harmonic transition-state theory on optB88-vdW//rev-vdW-DF2 gives the reaction CpH* → (Cp)* + H* on Al-terminated γ-TiAl(110) (remark: the same calculation in rev-vdW-DF2 missed its lab check on barriers) a log10 of the forward rate constant in s⁻¹ at 200 °C of 7.1, a log10 of the forward rate constant in s⁻¹ at 300 °C of 8.3, a log10 of the forward rate constant in s⁻¹ at 400 °C of 9.1, a log10 of the reverse rate coefficient in s⁻¹ per surface site at 300 °C, for unit coverages of the reacting species of 1.9 and a log10 of the reaction probability per incident gas molecule at 300 °C of -3.0.
r²SCAN+rVV10 predicts that bis(ethylcyclopentadienyl)ruthenium adsorbed on a full inhibitor layer of (dimethylamino)trimethylsilane (bound by SiMe3(NMe2) + H* → SiC3H9* + C2H7N; 3.4 per nm²), less one molecule per cell, on amorphous TiO2 film surface with an areal OH density of 4.1/nm² (1.46 nm² cell) (remark: one patch of a glass that a learned potential made) has a nearest-neighbor distance from the molecule's Ru to surface H of 2.56 angstrom, a z-position of the precursor Ru relative to the top heavy atom of the undisturbed layer of 0.2 angstrom and a total Bader charge of the adsorbed molecule of 0.05 e.
RPBE predicts that a single adsorbed aluminum atom on a pseudomorphic aluminum double layer supported on Ru(0001) (remark: not checked against measurements; the adatom is metastable, as it's lower once it enters or rearranges the surface; the added element's arrangement is assumed) has a hopping barrier along the easiest diffusion direction of 0.079 eV.
rev-vdW-DF2//r²SCAN+rVV10 predicts that the reaction 2 N(surface) + 3 H2O(g) → 3 O(surface) + 2 NH3(g) on originally clean (10-10) surface of β-Si3N4 after replacement of 2 N with 3 O per site at a site density of 6.0 nm⁻² (1.32 nm² cell) (remark: not checked against measurements; the slab may be too thin) has a mean energy change of the reaction on going from zero to this coverage of -5.06 eV and a mean ΔE_rxn from 4.5 nm⁻² up to this coverage of -1.84 eV.
harmonic transition-state theory on optB88-vdW//rev-vdW-DF2 predicts that SiHCH3* → SiCH3* + H* on C49 TiSi2(021) (Si-terminated, a < c < b setting) (remark: the same calculation in rev-vdW-DF2 missed its lab check on barriers) has a log10 of the forward rate constant in s⁻¹ at 200 °C of 10.7, a log10 of the forward rate constant in s⁻¹ at 300 °C of 11.3, a log10 of the forward rate constant in s⁻¹ at 400 °C of 11.6 and a log10 of the reverse rate coefficient in s⁻¹ per surface site at 300 °C, for unit coverages of the reacting species of 7.6.
r²SCAN on r²SCAN+rVV10 geometries predicts that a surface O atom (bonded to Si, and to Hf of the adsorbate; 0.3 Å below the adsorbate-free surface's top heavy atom) beside the adsorbed product of the step O-Hf(NEtMe)3* + Me2NNH2 → O-Hf(NEtMe)2(NHNMe2)* + HNEtMe (earlier: Hf(NEtMe)4 binds at O-H and loses NEtMe as HNEtMe) on α-cristobalite SiO2(101) with 4.9 single silanols per nm² (coverage 0.61 per nm²) (remark: the product may have lower forms) has a ground-state partial charge on O from Bader analysis of -1.49 e and a net Bader charge of the core-ionized oxygen atom, core-hole charge included of -0.84 e.
r²SCAN+rVV10 predicts that the band of the symmetric Zn-F stretch of F bonded to two Zn (mixed with the skeletal bend at Zn bonded to two F and two O; 4 modes per cell) on fluorinated wurtzite ZnO(10-10), with 11.9 F per nm² (1.3 nm² cell) (remark: such values missed their lab check in r2SCAN+rVV10) has a minimum harmonic wavenumber among the band's modes of 407 1/cm and an ω_harm (highest mode of the band) of 439 1/cm.
HSE06-D3//r²SCAN+rVV10 predicts that adsorbed WCl6 on the hydroxylated (-111) surface of monoclinic ZrO2, with 4.5 bridging OH groups per nm² (coverage 0.75 per nm², intact) (remark: not checked against measurements; at best metastable, as a reacted form is lower in r2SCAN+rVV10; a bond of the surface opens) has an Ead (negative values indicate attraction to the surface) of -2.14 eV.